Task: estimate the rev-vdW-DF2 result for Ni(PF₃)₄ adsorbed on the (100) facet of NiAl with Al as the terminating layer (remark: some starts fell apart, so it may be short-lived).
Answer: ZPE change on adsorption 0.01 eV, net charge of the adsorbed species by Bader analysis -0.16 e, ΔΦ upon adsorption (1 adsorbate per 1.49 nm²) -0.05 eV and highest adsorbate normal-mode frequency (harmonic approximation) 890 cm⁻¹

Task: estimate the rev-vdW-DF2 result for RuO₃ on Al/Ru-terminated RuAl(110) (remark: some starts fell apart, so it may be short-lived).
Answer: ZPE change on adsorption 0.02 eV, net charge of the adsorbed species by Bader analysis -2.37 e, ΔΦ upon adsorption (1 adsorbate per 1.01 nm²) 0.34 eV and highest adsorbate normal-mode frequency (harmonic approximation) 935 cm⁻¹